r2SCAN+U shifted to the HSE06 gap predicts that Sr3MgCoO6 (strontium magnesium cobalt oxide) (C2/c) has a refractive index at long wavelengths of 2.08, an electronic permittivity of 4.34, a refractive index at 589 nm of 2.19, a birefringence at long wavelengths of 0.070, a birefringence at 589 nm of 0.091 and a Abbe number of 12.

r2SCAN gives intermetallic Ca2MgAg5 (I4/mmm) a wavelength (dip in reflectance) of 540 nm and a reflectance (dip in reflectance) of 60 %.

r2SCAN gives Mn3RhSe6 (manganese rhodium selenide) (R3) a plasma frequency of 1.54 eV, a rms Fermi velocity of 2.65 ×10⁵ m/s, a resistivity times mean free path of 60.2 ×10⁻¹⁶ Ω m², a lowest plasma frequency of 1.51 eV, a highest plasma frequency of 1.59 eV and a resistivity times mean free path along best axis of 58.4 ×10⁻¹⁶ Ω m².

r2SCAN predicts that intermetallic Ta15Nb (Cmmm) has a states at Fermi level with spin-orbit coupling of 1.30 per eV per atom and a cohesive energy with spin-orbit coupling of 7.44 eV/atom.